First-principles data

- SrZrO3 with the perovskite structure, (001)-oriented film under -3% biaxial strain, space group P21/m: r²SCAN+rVV10 (remark: not checked against measurements) relative contribution of O orbitals to the VB edge 0.95, normalized projection of the CBM onto Zr atoms 0.83, normalized projection of the CBM onto Sr atoms 0.10, normalized projection of the CBM onto O atoms 0.07
- TiO2 in the rutile structure with Zr occupying 2 of the Ti sites in 8 formula units, SQS, no configurational averaging, zero stress, space group: P1: r²SCAN+rVV10 (remark: not checked against measurements) relative contribution of O orbitals to the VB edge 0.98, normalized projection of the CBM onto Ti atoms 0.91, normalized projection of the CBM onto O atoms 0.06